Simulation summary

## InGaZnO4 in the amorphous phase, In atom (bonded to 6 O; 3.76 Å from the defect) at interstitial H (charge +1; as a hydroxyl; nearest metals Ga at 2.4 Å, Zn at 2.4 Å, Zn at 2.5 Å, Zn at 2.8 Å and Ga at 2.9 Å)
r²SCAN results
remark: such values missed their lab check, which had only other elements; a learned potential made the glass
¹¹⁵In NMR quadrupolar coupling parameter C_Q: 137 MHz
η_Q: 0.06